Calculations on GeSb2Se4 (space group R3m) with HSE06 yield a calculated band gap of 0.32 eV.